Computed values

When CeEuO₂Br₂ in P4mm is calculated with r2SCAN+rVV10, the band centre from the Fermi level (filled shells, Ce 4f) is -1.53 eV.
When Ba2ZrVS6 in Fm-3m is calculated with r2SCAN meta-GGA, the band centre from the Fermi level (filled shells, S 3p) is -2.50 eV.